Simulation summary

SnY5Se4 in I4/m, #87 / r2SCAN+rVV10 / shear modulus 43.7 GPa / Young's modulus 110 GPa / Poisson ratio 0.26 / density 5.85 g/cm³ / hydrostatic bulk modulus 77.9 GPa / universal anisotropy index 1.8
AcLaK2Te4 in P2/m, #10 / r2SCAN+rVV10 / shear modulus 16.7 GPa / Young's modulus 41.6 GPa / Poisson ratio 0.25 / density 5.01 g/cm³ / hydrostatic bulk modulus 27.2 GPa / universal anisotropy index 1.0
RbIn3Cr2O14H6 in R-3m, #166 / DFT-r2SCAN / shear modulus 26.6 GPa / Young's modulus 64.7 GPa / Poisson ratio 0.22 / density 3.96 g/cm³ / hydrostatic bulk modulus 34.7 GPa / universal anisotropy index 0.75
21R-Mn5Ca2Ba7O20 / r2SCAN+U / shear modulus 47.8 GPa / Young's modulus 123 GPa / Poisson ratio 0.28 / density 5.40 g/cm³ / hydrostatic bulk modulus 95.0 GPa / universal anisotropy index 0.25